Relaxed structures from a DFT study of interstitial O near the interface of amorphous HfO2 on amorphous InGa3Zn2O8

They can include metastable forms and reference structures, such as a clean host or a free molecule. Learned potentials proposed many of the starting structures, and made any amorphous part.

A periodic cell (Ga30Hf40In10O161Zn20, charge -2), relaxed in r2SCAN:
261
Lattice="11 0 0 0 11 0 0 0 25.96" pbc="T T T"
O 6.207 8.477 0.058
Ga 0.863 4.833 0.162
O 0.674 1.317 0.373
Ga 1.801 9.346 0.565
O 4.282 10.995 0.693
O 4.473 5.739 0.813
O 10.261 5.811 0.941
O 0.484 8.075 0.862
Zn 4.798 1.889 0.98
O 3.423 8.453 0.962
In 9.766 2.457 1.067
O 7.731 9.965 1.319
Zn 7.311 0.853 1.68
O 1.808 5.506 1.675
O 7.175 5.848 1.695
Zn 7.086 7.969 1.75
In 9.809 9.81 1.8
O 1.07 10.369 1.959
Ga 1.425 1.29 2.121
O 6.236 2.623 2.149
Zn 5.691 4.579 2.071
Ga 4.51 9.761 2.1
O 3.175 2.033 2.184
Ga 0.499 6.769 2.27
O 9.016 7.764 2.34
O 0.598 3.029 2.367
O 9.371 0.873 2.457
Ga 8.882 5.625 2.524
In 3.453 6.759 2.503
O 8.932 3.732 2.567
Zn 2.621 3.845 2.692
O 5.23 8.07 2.884
O 5.78 0.056 2.964
O 1.695 7.848 3.179
O 4.225 4.883 3.411
O 3.365 10.158 3.508
Zn 7.568 2.865 3.618
O 10.576 5.807 3.565
Zn 4.063 1.011 3.706
Ga 1.518 9.663 3.742
Ga 0.128 4.064 3.856
O 10.301 9.644 3.968
O 1.18 0.766 4.071
O 8.157 6.062 4.287
Ga 6.751 10.656 4.447
In 10.082 0.794 4.485
In 9.06 7.958 4.484
O 1.858 4.26 4.562
Ga 5.454 7.899 4.729
O 7.105 8.898 4.715
O 8.007 0.995 4.909
O 3.436 6.887 4.899
O 10.229 2.965 5.025
O 6.609 3.562 5.095
Ga 3.418 5.04 5.174
O 3.67 2.003 5.252
Ga 7.196 5.203 5.543
O 1.611 9.321 5.602
O 5.868 6.439 5.725
O 5.834 0.262 5.929
In 1.89 1.288 6.015
Ga 2.742 8.023 6.143
Zn 5.042 2.94 6.152
O 4.559 8.701 6.343
O 9.733 7.913 6.448
O 10.8 0.334 6.538
Ga 7.403 1.145 6.733
Zn 0.014 9.323 6.702
Ga 10.421 3.43 6.789
O 4.034 4.54 6.853
Ga 4.721 10.405 7.09
O 1.023 2.671 7.322
O 7.913 5.221 7.266
O 10.511 5.172 7.287
O 3.014 0.042 7.381
Zn 5.635 7.227 7.43
O 9.041 2.348 7.521
O 6.261 2.348 7.555
Ga 9.08 6.658 7.627
O 2.01 7.445 7.725
O 8.27 10.774 7.712
Ga 9.871 0.662 8.145
O 7.382 7.687 8.19
Zn 0.888 5.899 8.307
O 5.755 10.468 8.588
In 7.65 3.636 8.65
O 0.395 9.81 8.656
Ga 4.145 4.691 8.794
Ga 7.397 9.455 8.815
O 4.503 6.681 8.89
Ga 2.182 10.37 8.895
Zn 1.72 2.701 9.046
Zn 5.382 1.583 9.178
O 3.72 2.905 9.182
O 10.172 6.923 9.21
Ga 2.811 7.417 9.476
O 5.963 4.651 9.574
O 2.334 5.488 9.614
O 3.436 9.208 9.587
O 1.914 0.815 9.95
O 9.868 1.008 9.955
O 7.127 2.074 10.031
Ga 10.698 8.714 10.026
O 8.903 9.342 10.069
In 6.235 6.653 10.241
O 8.811 4.196 10.411
O 6.336 8.848 10.442
O 1.316 7.851 10.627
Ga 9.497 5.898 10.675
Ga 4.809 9.94 10.717
O 4.746 0.761 10.779
O 1.068 3.196 10.766
Ga 8.296 0.994 10.959
Zn 0.441 0.483 11.087
O 8.088 6.9 11.155
In 3.221 2.042 11.289
Zn 7.124 3.494 11.486
Ga 1.758 4.845 11.457
Ga 7.882 8.853 11.613
O 10.905 5.406 11.713
O 3.456 4.072 11.76
O 0.035 9.597 11.842
O 4.955 6.755 11.889
In 10.163 3.237 12.11
O 7.608 10.715 12.073
O 4.46 9.501 12.45
O 8.256 2.146 12.456
Ga 1.107 8.054 12.543
Ga 4.635 5.136 12.602
O 10.808 1.295 12.678
O 6.19 4.216 12.897
O 2.048 6.343 12.858
O 2.591 1.002 12.958
Zn 5.592 8.139 13.217
O 1.071 3.736 13.343
O 7.494 8.323 13.304
Zn 10.321 10.476 13.42
O 10.543 7.449 13.501
Zn 3.324 10.319 13.69
O 9.463 4.414 13.786
Hf 7.251 0.777 13.959
Hf 0.178 5.542 13.955
O 2.074 8.658 14.098
Hf 1.268 1.904 14.189
O 5.51 1.875 14.276
Zn 8.856 7.613 14.424
O 4.346 5.261 14.461
O 8.825 10.63 14.62
Hf 3.181 6.973 14.794
Hf 5.795 3.88 14.948
O 0.525 0 14.99
O 4.958 7.961 15.027
O 8.03 2.089 15.339
O 10.573 2.409 15.293
O 6.097 10.6 15.255
O 1.677 5.706 15.385
O 3.231 10.653 15.602
O 2.484 2.361 15.678
Hf 9.162 3.938 15.835
O 7.254 4.874 15.824
O 10.148 5.75 15.782
Hf 9.692 0.827 16.035
Hf 4.699 1.01 16.043
O 8.024 7.85 16.111
Hf 1.486 9.58 16.259
O 4.921 3.031 16.47
Hf 6.23 8.864 16.471
O 2.778 7.744 16.643
O 0.103 7.992 16.65
Hf 0.728 6.085 17.147
O 0.17 3.887 17.172
O 10.504 10.351 17.208
Hf 2.008 3 17.468
O 6.066 1.054 17.567
Hf 9.321 8.555 17.596
O 5.646 7.249 17.657
O 7.707 9.825 17.737
O 8.658 4.251 17.827
O 9.457 1.621 17.89
Hf 7.097 5.706 17.963
O 5.043 9.674 17.987
O 2.22 9.973 18.019
O 3.554 1.751 18.072
O 2.325 4.953 18.053
O 5.611 4.571 18.269
O 1.042 1.531 18.472
Hf 3.784 8.021 18.472
Hf 5.379 2.686 18.645
O 8.599 7.067 18.674
Hf 10.163 3.353 18.931
O 10.8 5.661 19.005
O 1.713 7.483 19.058
Hf 10.364 0.156 19.172
Hf 6.614 10.931 19.225
Hf 2.889 0.332 19.408
O 10.381 9.016 19.352
O 7.1 2.16 19.694
O 3.909 6.404 19.8
O 7.342 5.351 20.024
Hf 1.776 5.606 19.978
O 4.846 0.868 20.051
O 1.015 3.687 20.123
O 3.433 9.346 20.145
O 8.487 10.77 20.113
O 10.156 1.768 20.398
Hf 9.282 6.166 20.43
O 1.054 10.823 20.411
O 4.923 3.481 20.573
O 9.354 4.119 20.638
Hf 1.02 8.751 20.557
O 6.258 9.688 20.901
O 2.641 1.714 21.02
Hf 7.458 3.46 21.209
O 0.382 6.784 21.297
Hf 4.69 5.353 21.406
O 8.25 7.681 21.418
Hf 0.759 2.113 21.453
O 2.631 5.509 21.818
Hf 8.21 9.631 21.789
Hf 4.509 9.046 21.898
Hf 4.393 1.98 22.022
O 10.38 9.461 21.952
O 5.353 7.186 22.092
O 2.369 8.395 22.186
O 6.519 4.888 22.354
O 6.326 2.08 22.527
O 9.053 5.686 22.624
O 4.332 10.95 22.564
O 8.654 2.762 22.879
O 0.574 3.374 23.042
O 4.148 3.906 22.972
Hf 7.26 6.728 23.016
Hf 1.621 6.772 23.091
O 0.578 0.873 23.217
O 7.096 8.809 23.441
O 8.756 10.726 23.512
Hf 9.754 4.186 23.707
Hf 10.741 10.137 23.76
O 0.365 8.19 24.013
O 3.246 1.673 24.084
O 4.28 8.901 24.053
Hf 7.173 2.244 24.396
O 3.103 6.341 24.432
O 0.293 5.765 24.502
O 5.782 5.989 24.589
Hf 3.981 10.833 24.596
Hf 1.347 2.146 24.656
O 6.125 0.334 24.752
Hf 4.158 4.482 24.839
O 8.339 6.906 24.861
O 8.154 3.968 25.036
O 1.95 10.27 24.971
Hf 7.532 9.937 25.12
O 5.485 3.045 25.435
Hf 10.184 7.331 25.399
Hf 4.611 7.456 25.408
O 10.725 3.451 25.467
O 2.357 3.805 25.515
O 9.658 9.442 25.538
Zn 7.295 5.481 25.788
O 8.265 1.326 25.89

A periodic cell (Ga30Hf40In10O161Zn20), relaxed in r2SCAN:
261
Lattice="11 0 0 0 11 0 0 0 25.96" pbc="T T T"
O 6.236 8.443 0.023
Ga 0.848 4.851 0.182
O 0.641 1.348 0.388
Ga 1.797 9.376 0.55
O 4.499 5.751 0.738
O 4.281 10.996 0.665
O 10.265 5.843 0.944
O 0.466 8.115 0.858
O 3.424 8.46 0.909
Zn 4.785 1.888 0.994
In 9.757 2.442 1.1
O 7.711 9.973 1.311
Zn 7.3 0.858 1.713
O 1.818 5.521 1.666
O 7.167 5.857 1.709
Zn 7.068 7.976 1.77
In 9.797 9.803 1.819
O 1.06 10.385 1.951
Ga 1.416 1.299 2.14
O 6.229 2.618 2.145
Zn 5.709 4.572 2.085
Ga 4.499 9.77 2.09
O 3.167 2.035 2.185
Ga 0.503 6.784 2.268
O 9.001 7.775 2.341
O 0.596 3.04 2.39
O 9.349 0.859 2.472
Ga 8.885 5.62 2.528
In 3.463 6.765 2.46
O 8.903 3.73 2.551
Zn 2.622 3.849 2.697
O 5.223 8.074 2.86
O 5.776 0.052 2.982
O 1.713 7.854 3.158
O 4.237 4.897 3.375
O 3.354 10.162 3.489
Zn 7.564 2.868 3.625
O 10.585 5.807 3.559
Zn 4.064 1.01 3.706
Ga 1.514 9.659 3.737
Ga 0.157 4.077 3.892
O 10.31 9.629 3.979
O 1.176 0.756 4.078
O 8.17 6.037 4.294
In 10.086 0.786 4.506
In 9.052 7.942 4.493
Ga 6.742 10.637 4.471
O 1.893 4.278 4.566
Ga 5.44 7.865 4.717
O 7.092 8.871 4.697
O 8.021 0.954 4.944
O 3.472 6.891 4.88
O 10.229 2.964 5.029
O 6.606 3.541 5.101
Ga 3.469 5.04 5.168
O 3.689 1.969 5.269
Ga 7.213 5.174 5.555
O 1.622 9.311 5.601
O 5.889 6.418 5.724
O 5.868 0.216 5.988
In 1.915 1.227 6.022
Ga 2.757 8.012 6.135
Zn 5.068 2.887 6.179
O 4.574 8.671 6.357
O 9.731 7.886 6.458
O 10.812 0.312 6.559
Zn 0.009 9.304 6.681
Ga 7.452 1.084 6.773
Ga 10.443 3.383 6.801
O 4.078 4.515 6.847
Ga 4.747 10.356 7.131
O 1.062 2.646 7.302
O 10.534 5.131 7.294
O 7.936 5.171 7.277
O 3.039 0.001 7.4
Zn 5.659 7.211 7.425
O 6.311 2.301 7.58
O 9.09 2.296 7.569
Ga 9.118 6.598 7.623
O 2.037 7.41 7.716
O 8.308 10.73 7.792
Ga 9.922 0.609 8.21
O 7.405 7.623 8.245
Zn 0.93 5.859 8.28
O 5.776 10.375 8.643
In 7.695 3.582 8.676
O 0.389 9.797 8.659
Ga 4.207 4.647 8.784
O 4.55 6.634 8.897
Ga 7.453 9.393 8.88
Ga 2.194 10.312 8.895
Zn 1.773 2.635 9.01
Zn 5.456 1.528 9.193
O 3.771 2.849 9.153
O 10.2 6.883 9.212
Ga 2.851 7.37 9.457
O 6.016 4.596 9.595
O 2.372 5.445 9.6
O 3.462 9.157 9.569
O 1.945 0.755 9.959
O 9.906 0.982 10.04
Ga 10.719 8.671 10.016
O 7.184 2.014 10.081
O 8.948 9.299 10.148
In 6.324 6.616 10.206
O 8.866 4.144 10.445
O 6.434 8.805 10.511
O 1.338 7.825 10.608
O 1.134 3.119 10.747
Ga 9.561 5.857 10.683
Ga 4.873 9.876 10.663
O 4.834 0.701 10.802
Ga 8.308 0.897 11.024
Zn 0.493 0.424 11.137
In 3.291 1.981 11.219
O 8.15 6.832 11.21
Ga 1.846 4.776 11.408
Zn 7.198 3.443 11.536
O 3.545 4.009 11.699
O 10.994 5.315 11.671
Ga 7.967 8.759 11.726
O 5.074 6.662 11.881
O 0.08 9.592 11.872
In 10.249 3.139 12.004
O 7.72 10.635 12.229
O 4.509 9.361 12.377
O 8.307 2.077 12.508
Ga 1.115 8.025 12.503
Ga 4.728 5.045 12.558
O 10.912 1.269 12.784
O 2.122 6.313 12.832
O 2.728 0.907 12.908
O 6.243 4.112 12.975
Zn 5.684 8.054 13.183
O 1.266 3.69 13.305
O 10.567 7.375 13.398
O 7.597 8.199 13.435
Zn 10.325 10.406 13.457
Zn 3.42 10.203 13.602
O 9.686 4.217 13.778
Hf 0.262 5.505 13.86
Hf 7.381 0.785 14.087
Hf 1.469 1.897 14.099
O 2.069 8.614 14.069
O 4.336 5.227 14.414
Zn 8.859 7.287 14.58
O 5.671 2.01 14.707
Hf 3.176 6.907 14.707
O 8.905 10.653 14.745
O 4.9 7.944 14.951
Hf 5.814 4.005 15.052
O 0.554 10.907 15.053
O 6.094 10.59 15.237
O 8.383 2.107 15.344
O 1.681 5.63 15.371
O 2.917 2.349 15.5
O 3.292 10.524 15.506
O 0.159 2.367 15.639
O 7.421 5.019 15.56
O 10.116 5.909 15.615
Hf 9.28 3.982 15.815
Hf 4.582 0.933 16.093
Hf 9.901 0.855 16.098
Hf 1.535 9.479 16.133
O 7.875 7.667 16.272
Hf 6.148 8.833 16.418
O 2.649 7.669 16.586
O 10.957 8.112 16.66
Hf 1.847 3.042 17.138
O 5.467 4.002 17.052
O 0.056 4.154 17.119
Hf 0.732 6.243 17.084
O 5.41 7.23 17.512
O 10.17 10.382 17.473
O 5.981 1.177 17.558
O 8.583 4.367 17.679
Hf 6.964 5.714 17.686
Hf 9.155 8.486 17.748
O 7.522 9.707 17.821
O 3.534 1.905 17.868
O 9.512 1.855 17.871
O 4.94 9.747 17.89
O 2.183 10.078 17.87
O 2.26 4.868 18.04
Hf 3.654 8.13 18.418
O 1.068 1.758 18.453
Hf 5.341 2.752 18.741
O 8.277 6.859 18.739
Hf 10.103 3.664 18.924
O 10.78 5.798 18.927
O 1.615 7.56 18.946
Hf 10.089 0.414 19.23
Hf 6.441 10.91 19.197
Hf 2.703 0.507 19.284
O 6.679 4.343 19.359
O 5.801 5.508 19.454
O 10.143 8.483 19.536
O 6.975 1.964 19.784
O 3.735 6.633 19.821
O 4.654 0.926 19.943
Hf 1.766 5.669 19.921
O 3.239 9.479 20.087
O 8.396 10.75 20.081
O 0.802 10.833 20.176
O 0.799 3.883 20.284
O 9.93 2.06 20.43
O 9.001 4.512 20.385
O 4.451 3.487 20.455
Hf 9.472 6.517 20.482
Hf 0.973 8.808 20.512
O 6.143 9.747 20.907
O 2.428 1.671 21.064
Hf 7.541 3.287 21.23
Hf 4.661 5.425 21.302
O 0.407 6.83 21.277
O 8.064 7.709 21.343
Hf 0.603 2.278 21.508
O 2.589 5.547 21.784
Hf 8.108 9.649 21.807
Hf 4.359 9.081 21.858
O 10.285 9.491 21.931
Hf 4.244 2.046 21.994
O 6.624 4.954 21.964
O 5.278 7.232 22.101
O 2.287 8.449 22.142
O 6.239 2.154 22.502
O 4.247 10.994 22.516
O 9.139 5.797 22.567
O 8.692 2.826 22.876
O 4.224 3.986 22.934
Hf 7.235 6.715 22.985
O 0.503 3.467 23.105
Hf 1.614 6.784 23.093
O 0.463 0.936 23.211
O 7.152 8.764 23.474
O 8.678 10.783 23.486
Hf 10.671 10.169 23.743
Hf 9.689 4.328 23.805
O 3.18 1.732 24.018
O 0.333 8.223 23.982
O 4.246 8.951 24.017
Hf 7.121 2.23 24.397
O 3.092 6.368 24.406
O 0.294 5.799 24.511
O 5.782 5.974 24.483
Hf 3.938 10.885 24.561
O 6.082 0.34 24.698
Hf 1.284 2.174 24.666
Hf 4.138 4.489 24.827
O 8.383 6.771 24.816
O 8.037 3.99 24.991
O 1.918 10.327 24.957
Hf 7.499 9.966 25.142
O 5.439 3.019 25.413
Hf 10.173 7.367 25.396
Hf 4.615 7.478 25.35
O 10.666 3.493 25.505
O 2.321 3.825 25.486
O 9.609 9.453 25.501
Zn 7.218 5.508 25.808
O 8.22 1.334 25.887

A periodic cell (Ga30Hf40In10O161Zn20), relaxed in r2SCAN:
261
Lattice="11 0 0 0 11 0 0 0 25.96" pbc="T T T"
O 6.319 8.354 -0.002
Ga 0.916 4.828 0.179
O 0.704 1.314 0.387
Ga 1.854 9.332 0.56
O 4.557 5.707 0.709
O 4.316 10.976 0.679
O 0.564 8.038 0.838
O 10.306 5.803 0.939
O 3.494 8.428 0.9
Zn 4.82 1.872 1.011
In 9.814 2.422 1.123
O 7.716 9.945 1.322
Zn 7.331 0.84 1.729
O 1.867 5.489 1.671
O 7.223 5.835 1.679
Zn 7.105 7.941 1.782
In 9.82 9.788 1.829
O 1.091 10.344 1.95
Ga 1.456 1.268 2.143
O 6.263 2.613 2.149
Zn 5.75 4.562 2.065
Ga 4.54 9.755 2.101
O 3.204 2.014 2.196
Ga 0.546 6.755 2.274
O 9.051 7.758 2.334
O 0.633 3.012 2.395
In 3.503 6.754 2.441
O 9.377 0.836 2.479
Ga 8.923 5.595 2.531
O 8.937 3.707 2.565
Zn 2.671 3.827 2.711
O 5.263 8.06 2.857
O 5.798 0.049 2.985
O 1.751 7.835 3.159
O 4.274 4.912 3.373
O 3.384 10.138 3.496
Zn 7.588 2.851 3.641
O 10.615 5.786 3.556
Zn 4.082 0.985 3.731
Ga 1.538 9.642 3.74
Ga 0.19 4.057 3.889
O 10.322 9.621 3.98
O 1.197 0.739 4.074
O 8.187 6.038 4.282
In 10.099 0.776 4.511
In 9.067 7.942 4.492
Ga 6.762 10.643 4.479
O 1.925 4.281 4.558
Ga 5.444 7.884 4.723
O 7.107 8.878 4.701
O 8.023 0.983 4.93
O 3.491 6.916 4.892
O 10.264 2.955 5.033
O 6.613 3.556 5.097
Ga 3.485 5.069 5.163
O 3.682 1.977 5.267
Ga 7.217 5.191 5.545
O 1.623 9.313 5.599
O 5.898 6.435 5.722
O 5.857 0.244 5.967
In 1.901 1.257 6.028
Ga 2.768 8.032 6.149
Zn 5.056 2.917 6.161
O 4.58 8.703 6.363
O 9.728 7.907 6.46
O 10.808 0.322 6.552
Zn 0.024 9.31 6.701
Ga 7.427 1.132 6.763
Ga 10.433 3.41 6.804
O 4.071 4.54 6.844
Ga 4.736 10.398 7.127
O 1.044 2.661 7.318
O 7.913 5.212 7.278
O 10.51 5.159 7.29
O 3.021 0.026 7.405
Zn 5.647 7.224 7.423
O 9.058 2.327 7.542
O 6.275 2.338 7.572
Ga 9.082 6.644 7.633
O 2.013 7.465 7.726
O 8.28 10.755 7.751
Ga 9.889 0.631 8.181
O 7.375 7.671 8.241
Zn 0.893 5.914 8.273
O 5.754 10.459 8.639
In 7.665 3.621 8.661
O 0.375 9.833 8.67
Ga 4.178 4.688 8.777
O 4.507 6.671 8.884
Ga 7.403 9.448 8.863
Ga 2.179 10.362 8.916
Zn 1.738 2.68 9.039
Zn 5.392 1.584 9.2
O 3.729 2.912 9.194
O 10.164 6.923 9.214
Ga 2.817 7.423 9.476
O 5.982 4.646 9.594
O 2.327 5.503 9.597
O 3.44 9.207 9.609
O 1.917 0.809 9.975
O 9.857 1.007 9.997
Ga 10.684 8.712 10.027
O 7.137 2.065 10.051
O 8.899 9.333 10.123
In 6.26 6.666 10.216
O 8.821 4.192 10.435
O 6.352 8.85 10.497
O 1.308 7.876 10.627
O 1.041 3.194 10.746
Ga 9.498 5.905 10.683
Ga 4.819 9.945 10.728
O 4.764 0.772 10.819
Ga 8.275 0.968 10.997
Zn 0.437 0.462 11.105
O 8.088 6.885 11.206
In 3.22 2.037 11.297
Ga 1.748 4.856 11.37
Zn 7.117 3.493 11.497
O 10.94 5.427 11.685
Ga 7.894 8.819 11.684
O 3.411 4.075 11.761
O 4.963 6.769 11.864
O 0.014 9.614 11.869
In 10.164 3.212 12.037
O 7.615 10.69 12.14
O 8.218 2.132 12.492
Ga 4.605 5.156 12.548
Ga 1.075 8.089 12.539
O 4.467 9.511 12.47
O 10.788 1.286 12.701
O 6.124 4.185 12.892
O 2.049 6.389 12.864
O 2.576 0.996 12.973
Zn 5.598 8.131 13.202
O 1.051 3.713 13.351
O 7.508 8.285 13.397
Zn 10.243 10.471 13.431
O 10.52 7.458 13.488
O 9.455 4.429 13.689
Zn 3.326 10.318 13.706
Hf 0.197 5.552 13.886
Hf 7.194 0.778 13.989
O 2.021 8.701 14.115
Hf 1.239 1.898 14.171
O 5.434 1.926 14.374
O 4.277 5.293 14.415
Zn 8.844 7.471 14.511
O 8.761 10.644 14.663
Hf 3.13 7.007 14.751
Hf 5.667 3.912 14.92
O 4.896 7.997 15.003
O 0.453 0.005 15.05
O 10.552 2.412 15.312
O 6.014 10.625 15.281
O 8.002 2.097 15.354
O 1.666 5.707 15.362
O 2.541 2.344 15.641
O 3.194 10.645 15.632
Hf 9.133 3.931 15.672
O 7.19 4.924 15.673
O 10.117 5.795 15.685
Hf 9.64 0.837 16.057
Hf 4.569 1.083 16.084
O 7.928 7.702 16.235
Hf 1.436 9.594 16.255
Hf 6.167 8.871 16.436
O 4.895 3.238 16.629
O 2.662 7.748 16.641
O 10.986 8.027 16.684
O 0.204 3.968 17.096
Hf 0.703 6.134 17.083
O 10.37 10.374 17.304
Hf 2.023 3.053 17.412
O 5.519 7.178 17.519
O 5.937 1.06 17.578
O 8.686 4.35 17.62
Hf 7.131 5.812 17.608
Hf 9.248 8.522 17.715
O 7.652 9.795 17.76
O 9.411 1.691 17.914
O 3.488 1.732 18.032
O 5.031 9.614 18.022
O 2.128 10.058 18.017
O 2.315 4.958 18.082
Hf 3.709 8.044 18.445
O 0.946 1.765 18.586
Hf 5.358 2.76 18.675
O 6.099 4.616 18.706
Hf 10.158 3.472 18.808
O 8.403 6.948 18.776
O 10.769 5.74 18.945
O 1.68 7.533 19.092
Hf 10.222 0.218 19.202
Hf 6.485 10.876 19.211
Hf 2.794 0.398 19.433
O 10.265 8.981 19.427
O 6.998 1.975 19.681
O 3.917 6.465 19.731
Hf 1.751 5.638 19.968
O 4.752 0.869 20.056
O 3.329 9.41 20.149
O 8.411 10.827 20.156
O 0.775 3.836 20.287
O 8.932 4.272 20.254
O 4.405 3.452 20.381
O 0.906 10.898 20.364
O 9.896 1.926 20.487
Hf 9.39 6.235 20.516
Hf 1 8.814 20.584
O 6.224 9.645 20.918
O 7.013 5.789 21.001
O 2.53 1.684 21.12
Hf 7.947 2.781 21.211
Hf 4.744 5.327 21.196
O 0.351 6.798 21.29
Hf 0.662 2.166 21.486
O 8.401 7.764 21.451
O 6.728 4.535 21.717
O 2.676 5.543 21.762
Hf 8.217 9.673 21.831
Hf 4.453 9.032 21.907
Hf 4.371 2.001 21.964
O 10.401 9.522 21.984
O 5.253 7.139 22.195
O 2.338 8.401 22.179
O 6.402 2.047 22.474
O 9.09 5.563 22.529
O 4.324 10.958 22.543
O 4.366 3.956 22.883
Hf 7.264 6.776 22.934
O 8.865 2.588 23.036
O 0.573 3.397 23.08
Hf 1.66 6.742 23.097
O 0.551 0.893 23.228
O 7.143 8.752 23.438
O 8.754 10.72 23.551
Hf 9.76 4.235 23.833
Hf 10.772 10.138 23.809
O 3.264 1.718 24.036
O 0.397 8.18 24.01
O 4.289 8.93 24.054
Hf 7.197 2.169 24.438
O 5.864 5.908 24.442
O 3.14 6.321 24.401
O 0.323 5.745 24.491
Hf 3.987 10.864 24.582
O 6.143 0.29 24.73
Hf 1.359 2.148 24.663
O 8.455 6.764 24.736
Hf 4.214 4.439 24.79
O 8.088 3.949 24.992
O 1.958 10.291 24.965
Hf 7.546 9.907 25.164
Hf 4.674 7.419 25.331
O 5.491 2.974 25.411
Hf 10.225 7.323 25.408
O 10.745 3.456 25.529
O 2.387 3.813 25.465
O 9.664 9.405 25.557
Zn 7.3 5.506 25.77
O 8.279 1.303 25.929
